DFT results

compound, space group, case, functional, r2SCAN superconducting transition temperature from isotropic Eliashberg theory including any spin-orbit correction [K]
AsSe2Y3, Immm, -, isotropic Eliashberg theory in r²SCAN, 0.2
In3Mg2Zr, P4/mmm, spin-orbit: if heavy, isotropic Eliashberg theory in r²SCAN, 2.1
N4ScZr4, I4/m, -, isotropic Eliashberg theory in r²SCAN, 10.4
S3Y4Zn, I4/mmm, -, isotropic Eliashberg theory in r²SCAN, 0.0